amorphous SiO2 with 4.1 OH per nm², reaction O-H* + MoOCl4 → O-MoOCl3* + HCl at a full inhibitor layer of (dimethylamino)trimethylsilane (bound by SiMe3(NMe2) + H* → SiC3H9* + C2H7N; 2.8 per nm²), 1.45 nm² cell, gas at 10 Pa / transition-state theory on optB88-vdW//r2SCAN+rVV10 (remark: not checked against measurements; one patch of a glass that a learned potential made; the slab has a lower form; with estimated vibrations) / common logarithm of the net per-site reaction rate in s⁻¹ at 250 °C, competition from other reactions ignored -16.4 / common logarithm of the net per-site reaction rate in s⁻¹ at 400 °C, competition from other reactions ignored -13.0 / common logarithm of the net per-site reaction rate in s⁻¹ at 550 °C, competition from other reactions ignored -10.8
NH2/NH-terminated amorphous Si3N4 (4.3 NH2/nm², 4.3 NH/nm²), reaction [C2H3O2]* + Ru(acac)3 → acac* + [C2H3O2]Ru(acac)2 (Ru(acac)3 = tris(acetylacetonato)ruthenium) at a full inhibitor layer of acetic acid (bound by AcOH + NH2* → C2H3O2* + NH3; 4.3 per nm²), in-plane cell area 1.16 nm², pressure of the gas 10 Pa / transition-state theory on r2SCAN+rVV10 (remark: not checked against measurements; crowded by its periodic images; from a constrained structure, not a true saddle; its edge-sharing tetrahedra may be unusually reactive; one patch of a glass that a learned potential made; the final products' energy is unknown; the slab has a lower form; with estimated vibrations) / common logarithm of the net per-site reaction rate in s⁻¹ at 150 °C, competition from other reactions ignored -41.6 / common logarithm of the net per-site reaction rate in s⁻¹ at 250 °C, competition from other reactions ignored -34.4 / common logarithm of the net per-site reaction rate in s⁻¹ at 350 °C, competition from other reactions ignored -29.5
hydroxylated monoclinic ZrO2(-111), with 4.5 bridging OH per nm², reaction O-H* + Hf(NMe2)4 → O-Hf(NMe2)3* + HNMe2 (Hf(NMe2)4 = tetrakis(dimethylamido)hafnium) at a full inhibitor layer of ethanol (bound by EtOH + OH* → C2H5O* + H2O; 4.5 per nm²), less one molecule per cell,, 1.33 nm² cell, gas at 10 Pa / transition-state theory on r2SCAN+rVV10 (remark: not checked against measurements; with estimated vibrations) / common logarithm of the net per-site reaction rate in s⁻¹ at 150 °C, competition from other reactions ignored 4.1 / common logarithm of the net per-site reaction rate in s⁻¹ at 250 °C, competition from other reactions ignored 3.9 / common logarithm of the net per-site reaction rate in s⁻¹ at 350 °C, competition from other reactions ignored 2.7
amorphous Al2O3 with 7.2×10¹⁴ OH/cm², reaction [C6H6N]* + AlMe2(OiPr) → Me* + [C6H6N]AlMe(OiPr) (AlMe2(OiPr) = isopropoxodimethylaluminium) at a full inhibitor layer of aniline (bound by aniline + OH* → C6H6N* + H2O; 4.5 per nm²), in-plane cell area 1.11 nm², pressure of the gas 10 Pa / transition-state theory on rev-vdW-DF2//r2SCAN+rVV10 (remark: not checked against measurements; a higher saddle may lie on the way; an unconfirmed saddle; one patch of a glass that a learned potential made; the slab has a lower form; with estimated vibrations) / common logarithm of the net per-site reaction rate in s⁻¹ at 150 °C, competition from other reactions ignored -36.1 / common logarithm of the net per-site reaction rate in s⁻¹ at 250 °C, competition from other reactions ignored -30.2 / common logarithm of the net per-site reaction rate in s⁻¹ at 350 °C, competition from other reactions ignored -26.1
bare Cu(100), reaction H2 → H* + H*, 1.01 nm² cell, gas at 10 Pa / transition-state theory on optB88-vdW//r2SCAN+rVV10 (remark: r2SCAN+rVV10 missed its lab check on barriers; assumes that the H is carried off) / common logarithm of the net per-site reaction rate in s⁻¹ at 150 °C, competition from other reactions ignored -2.8 / common logarithm of the net per-site reaction rate in s⁻¹ at 250 °C, competition from other reactions ignored -1.7 / common logarithm of the net per-site reaction rate in s⁻¹ at 350 °C, competition from other reactions ignored -0.9 / common logarithm of the net per-site reaction rate in s⁻¹ at 450 °C, competition from other reactions ignored -0.4
clean (100) surface of TiN, reaction [C2H5O]* + Hf(NMe2)4 → NMe2* + [C2H5O]Hf(NMe2)3 (Hf(NMe2)4 = tetrakis(dimethylamido)hafnium) at a full inhibitor layer of ethanol (bound by EtOH → C2H5O* + ½ H2; 6.7 per nm²), in-plane cell area 1.78 nm², pressure of the gas 10 Pa / transition-state theory on optB88-vdW//r2SCAN+rVV10 (remark: not checked against measurements; from a constrained structure, not a true saddle; the final products' energy is unknown; with estimated vibrations) / common logarithm of the net per-site reaction rate in s⁻¹ at 150 °C, competition from other reactions ignored -50.8 / common logarithm of the net per-site reaction rate in s⁻¹ at 250 °C, competition from other reactions ignored -42.6 / common logarithm of the net per-site reaction rate in s⁻¹ at 350 °C, competition from other reactions ignored -36.9
clean Mo(110), reaction Ru(tmm)(CO)3 → C7H5O3Ru* + H* (by C-H scission; Ru(tmm)(CO)3 = tricarbonyl(trimethylenemethane)ruthenium) at a full inhibitor layer of pyridine (bound by pyridine → C5H4N* + ½ H2; 4.6 per nm²), less one molecule per cell,, in-plane cell area 1.54 nm², pressure of the gas 10 Pa / transition-state theory on optB88-vdW//r2SCAN+rVV10 (remark: not checked against measurements; assumes that the H is carried off; the inhibitors move aside, over an unknown barrier; with estimated vibrations) / common logarithm of the net per-site reaction rate in s⁻¹ at 150 °C, competition from other reactions ignored -7.3 / common logarithm of the net per-site reaction rate in s⁻¹ at 250 °C, competition from other reactions ignored -6.5 / common logarithm of the net per-site reaction rate in s⁻¹ at 350 °C, competition from other reactions ignored -5.9
amorphous HfO2 with 6.7×10¹⁴ OH/cm², reaction C4H12NOSi* + H2O → C4H13NOSi + OH* at a full inhibitor layer of bis(dimethylamino)dimethylsilane (bound by SiMe2(NMe2)2 + H* → SiC4H12N* + C2H7N; 1.7 per nm²), in-plane cell area 1.19 nm², pressure of the gas 10 Pa / transition-state theory on optB88-vdW//r2SCAN+rVV10 (remark: r2SCAN+rVV10 missed its lab check on layers' densities and losses; one patch of a glass that a learned potential made) / common logarithm of the net per-site reaction rate in s⁻¹ at 150 °C, competition from other reactions ignored -5.8 / common logarithm of the net per-site reaction rate in s⁻¹ at 250 °C, competition from other reactions ignored -3.3 / common logarithm of the net per-site reaction rate in s⁻¹ at 350 °C, competition from other reactions ignored -1.6 / common logarithm of the net per-site reaction rate in s⁻¹ at 450 °C, competition from other reactions ignored -0.4
clean Co(0001), reaction [C5H7O2]* + HfCl4 → Cl* + [C5H7O2]HfCl3* at a full inhibitor layer of acetylacetone (enol) (bound by Hacac → C5H7O2* + ½ H2; 2.7 per nm²), in-plane cell area 1.47 nm², pressure of the gas 10 Pa / transition-state theory on rev-vdW-DF2//r2SCAN+rVV10 (remark: not checked against measurements; from a constrained structure, not a true saddle; the product can fall back, so it assumes a further step that takes 1 s; with estimated vibrations) / common logarithm of the net per-site reaction rate in s⁻¹ at 150 °C, competition from other reactions ignored -3.4 / common logarithm of the net per-site reaction rate in s⁻¹ at 250 °C, competition from other reactions ignored -5.1 / common logarithm of the net per-site reaction rate in s⁻¹ at 350 °C, competition from other reactions ignored -6.3
clean Ru(0001), reaction Hf(NO3)4 → HfN4O12* (with its ring open) at a full inhibitor layer of butanethiol (bound by BuSH → C4H9S* + ½ H2; 5.7 per nm²), in-plane cell area 1.57 nm², pressure of the gas 10 Pa / transition-state theory on r2SCAN+rVV10 (remark: not checked against measurements; a product has no bond to the surface, and might desorb; an unconfirmed saddle; the adsorbed precursor is ionized, so this holds only at about one per cell; the inhibitors move aside, over an unknown barrier; with estimated vibrations) / common logarithm of the net per-site reaction rate in s⁻¹ at 150 °C, competition from other reactions ignored -21.2 / common logarithm of the net per-site reaction rate in s⁻¹ at 250 °C, competition from other reactions ignored -17.5 / common logarithm of the net per-site reaction rate in s⁻¹ at 350 °C, competition from other reactions ignored -15.0
amorphous TiO2 with 4.1×10¹⁴ OH/cm², reaction Ru(tmm)(CO)3 → Ru(tmm)(CO)2* + CO (Ru(tmm)(CO)3 = tricarbonyl(trimethylenemethane)ruthenium) at a full inhibitor layer of ethanol (bound by EtOH + OH* → C2H5O* + H2O; 4.1 per nm²), less one molecule per cell,, in-plane cell area 1.46 nm², pressure of the gas 10 Pa / transition-state theory on ωB97M-V//r2SCAN+rVV10 (remark: not checked against measurements; an unconfirmed saddle; one patch of a glass that a learned potential made; with estimated vibrations) / common logarithm of the net per-site reaction rate in s⁻¹ at 150 °C, competition from other reactions ignored -11.2 / common logarithm of the net per-site reaction rate in s⁻¹ at 250 °C, competition from other reactions ignored -9.3 / common logarithm of the net per-site reaction rate in s⁻¹ at 350 °C, competition from other reactions ignored -7.9
bare W(110), reaction Ru(EtCp)2 → Ru(EtCp)* + EtCp* (Ru(EtCp)2 = bis(ethylcyclopentadienyl)ruthenium) at a full inhibitor layer of butylphosphonic acid (bound by BuPO3H2 → PC4H10O3* + ½ H2; 5.4 per nm²), less one molecule per cell,, 1.48 nm² cell, gas at 10 Pa / transition-state theory on optB88-vdW//r2SCAN+rVV10 (remark: not checked against measurements; from a constrained structure, not a true saddle; the final products' energy is unknown; the inhibitors move aside, over an unknown barrier; the reference layer relaxed to a lower form; with estimated vibrations) / common logarithm of the net per-site reaction rate in s⁻¹ at 150 °C, competition from other reactions ignored -107.3 / common logarithm of the net per-site reaction rate in s⁻¹ at 250 °C, competition from other reactions ignored -87.1 / common logarithm of the net per-site reaction rate in s⁻¹ at 350 °C, competition from other reactions ignored -73.4
native oxide of molybdenum, modeled as amorphous MoO3 with 4.1 OH per nm², reaction O-H* + Hf(NO3)4 → O-Hf(NO3)3* + HNO3, in-plane cell area 1.46 nm², pressure of the gas 10 Pa / transition-state theory on r2SCAN+rVV10 (remark: this method missed its lab check on sticking probabilities; a structure isn't fully relaxed; one patch of a glass that a learned potential made) / common logarithm of the net per-site reaction rate in s⁻¹ at 150 °C, competition from other reactions ignored 4.1 / common logarithm of the net per-site reaction rate in s⁻¹ at 250 °C, competition from other reactions ignored 4.0 / common logarithm of the net per-site reaction rate in s⁻¹ at 350 °C, competition from other reactions ignored 3.7 / common logarithm of the net per-site reaction rate in s⁻¹ at 450 °C, competition from other reactions ignored 3.1
clean TiSi2(001) with the C54 structure, reaction Mo(MeCp)(CO)2(NO) → O* + C8H7MoNO2* (Mo(MeCp)(CO)2(NO) = dicarbonyl(methylcyclopentadienyl)(nitrosyl)molybdenum), in-plane cell area 1.57 nm², pressure of the gas 10 Pa / transition-state theory on r2SCAN+rVV10 (remark: this method missed its lab check on sticking probabilities; other bonds change too; the adsorbed molecule has a nearly broken bond; the slab has a lower form) / common logarithm of the net per-site reaction rate in s⁻¹ at 150 °C, competition from other reactions ignored 4.2 / common logarithm of the net per-site reaction rate in s⁻¹ at 250 °C, competition from other reactions ignored 4.2 / common logarithm of the net per-site reaction rate in s⁻¹ at 350 °C, competition from other reactions ignored 4.1 / common logarithm of the net per-site reaction rate in s⁻¹ at 450 °C, competition from other reactions ignored 4.1
buckled-dimer p(2×2) phase of the clean Si0.5Ge0.5 (100) face, reaction Ge2H6 → GeH2* + H* + GeH3* (in which further bonds part too), in-plane cell area 1.22 nm², pressure of the gas 10 Pa / transition-state theory on rev-vdW-DF2//r2SCAN+rVV10 (remark: this method missed its lab check on sticking probabilities; a lower path may exist; one random arrangement of the alloy; other bonds change too; with estimated vibrations) / common logarithm of the net per-site reaction rate in s⁻¹ at 150 °C, competition from other reactions ignored -1.8 / common logarithm of the net per-site reaction rate in s⁻¹ at 250 °C, competition from other reactions ignored -1.5 / common logarithm of the net per-site reaction rate in s⁻¹ at 350 °C, competition from other reactions ignored -1.4 / common logarithm of the net per-site reaction rate in s⁻¹ at 450 °C, competition from other reactions ignored -1.2